Simulation summary

| crystal | case | method | remark | result |
|---|---|---|---|---|
| a-InZnO (In:Zn = 1:2) | In atom (neighbours O at 2.09, 2.12, 2.13, 2.15 and 2.18 Å; nearest metal Zn at 3.03 Å; 6.41 Å from the defect) at an O vacancy holding one H (charge 0; as H on metal; the missing O was bonded to 1 In and 2 Zn; nearest metals Zn at 1.8 Å, Zn at 2.0 Å, In at 2.1 Å, In at 3.2 Å and Zn at 3.3 Å) | r2SCAN meta-GGA | a learned potential made the glass; it may ionize in a larger cell; this form is never the stable one in HSE06 | s contribution to the local spin moment in the PAW sphere 0.005 electrons; p-projected spin density integrated over the atomic PAW sphere 0.002 electrons; local d spin magnetization in the PAW sphere 0.001 electrons |
| a-InGaZnO4 (cooling rate 3 K/ps) | In atom (neighbours O at 2.02, 2.03, 2.14, 2.26 and 2.61 Å; nearest metal Ga at 3.16 Å; 4.32 Å from the defect) at an O vacancy (charge +1; the missing O was bonded to 3 Ga; nearest metals Ga at 1.8 Å, Ga at 2.0 Å, Ga at 2.4 Å, Ga at 2.8 Å and Zn at 3.4 Å) | LAK on r²SCAN geometries | a learned potential made the glass; this form is never the stable one in HSE06 | s contribution to the local spin moment in the PAW sphere -0.001 electrons; p-projected spin density integrated over the atomic PAW sphere -0.001 electrons; local d spin magnetization in the PAW sphere 0.000 electrons |
| amorphous In-Ga-Zn oxide (In:Ga:Zn = 1:3:2) | Zn atom (neighbours O at 1.90, 1.94 and 2.06 Å; H at 1.62 Å; nearest metal Ga at 2.99 Å; 1.62 Å from the defect) at interstitial H (charge 0; as H on metal; nearest metals Zn at 1.6 Å, In at 2.2 Å, Ga at 2.5 Å, Ga at 3.1 Å and Ga at 3.2 Å) | r2SCAN meta-GGA | a learned potential made the glass; the structure isn't a minimum in HSE06; this form is never the stable one in HSE06 | s contribution to the local spin moment in the PAW sphere 0.005 electrons; p-projected spin density integrated over the atomic PAW sphere 0.015 electrons; local d spin magnetization in the PAW sphere 0.026 electrons |
| amorphous In-Ga-Zn oxide (In:Ga:Zn = 3:1:1) | O atom (neighbours Zn at 1.95 Å (which has 4 O), Zn at 1.98 Å (3 O), Zn at 2.03 Å (4 O), Zn at 2.11 Å (4 O); 2.7 Å from the defect) at an O vacancy holding two H (charge +1; as two H on metals; the missing O was bonded to 1 In and 3 Zn; nearest metals Zn at 2.0 Å, Zn at 2.1 Å, In at 2.2 Å, Zn at 2.8 Å and Zn at 3.3 Å) | r2SCAN meta-GGA | a learned potential made the glass; the structure isn't a minimum in HSE06; this form is never the stable one in HSE06 | s contribution to the local spin moment in the PAW sphere 0.002 electrons; p-projected spin density integrated over the atomic PAW sphere 0.080 electrons |
| amorphous form of Ga2O3 | Ga atom (neighbours O at 1.84, 1.85, 1.89 and 1.91 Å; nearest metal Ga at 3.01 Å; 4.41 Å from the defect) at an O vacancy holding one H (charge 0; as H on metal; the missing O was bonded to 3 Ga; nearest metals Ga at 1.8 Å, Ga at 1.8 Å, Ga at 2.5 Å, Ga at 3.1 Å and Ga at 3.4 Å) | LAK on r²SCAN geometries | a learned potential made the glass; this form is never the stable one in HSE06 | s contribution to the local spin moment in the PAW sphere 0.005 electrons; p-projected spin density integrated over the atomic PAW sphere 0.005 electrons; local d spin magnetization in the PAW sphere 0.001 electrons |
| amorphous In-Ga-Zn-O (In:Ga:Zn = 4:1:1) | In atom (neighbours O at 2.08, 2.12, 2.22, 2.27 and 2.32 Å; nearest metal In at 2.83 Å; 1.8 Å from the defect) with the most spin in its sphere at an O vacancy (charge +1; the missing O was bonded to 3 In; nearest metals In at 1.8 Å, In at 2.3 Å, In at 2.7 Å, In at 3.8 Å and In at 3.9 Å) | HSE06 on r²SCAN geometries | a learned potential made the glass; it may ionize in a larger cell; this form is never the stable one in HSE06 | s contribution to the local spin moment in the PAW sphere 0.065 electrons; p-projected spin density integrated over the atomic PAW sphere 0.040 electrons; local d spin magnetization in the PAW sphere 0.007 electrons |
| amorphous In-Ga-Zn oxide (In:Ga:Zn = 1:3:6) | O atom (neighbours Ga at 1.92 Å (which has 4 O), Zn at 1.96 Å (4 O), In at 2.09 Å (5 O); 1.95 Å from the defect) at an O vacancy (charge +1; the missing O was bonded to 1 In, 2 Ga and 1 Zn; nearest metals Ga at 1.7 Å, Zn at 1.9 Å, In at 2.5 Å, Ga at 2.7 Å and Ga at 3.0 Å) | HSE06 on r²SCAN geometries | a learned potential made the glass; it may ionize in a larger cell; this form is never the stable one in HSE06 | s contribution to the local spin moment in the PAW sphere 0.013 electrons; p-projected spin density integrated over the atomic PAW sphere 0.031 electrons |
| a-GaZnO (Ga:Zn = 2:1) | Ga atom (neighbours O at 1.83, 1.85 and 1.89 Å; H at 2.00 Å; nearest metal Ga at 3.06 Å; 1.64 Å from the defect) at an O vacancy holding one H (charge 0; as H on metal; the missing O was bonded to 3 Ga; nearest metals Ga at 1.6 Å, Ga at 2.1 Å, Ga at 2.1 Å, Zn at 3.4 Å and Ga at 3.5 Å) | HSE06 on r²SCAN geometries | a learned potential made the glass; this form is never the stable one in HSE06 | s contribution to the local spin moment in the PAW sphere 0.056 electrons; p-projected spin density integrated over the atomic PAW sphere 0.062 electrons; local d spin magnetization in the PAW sphere 0.010 electrons |